First-principles data

Within HSE06, the point defect Se$_\text{S}$ (4-fold site) in Sc$_{3}$S$_{4}$ in P$\bar{1}$ (site fraction 1/16) is found to have a DOS near E$_{F}$ (about ±0.4 eV) of 0.241 states/eV per atom.

A (100) surface slab of AuGeTe$_{4}$ (with a thickness of about 10 Å, orientation given in the ordered crystal's own axes) was studied in PBEsol, where its lattice parameter a equals 4.184 Å, its cell parameter along the b axis equals 7.084 Å, its mean distance to the closest neighbouring atom equals 2.779 Å and its vertical distance between the top and bottom atoms equals 8.177 Å.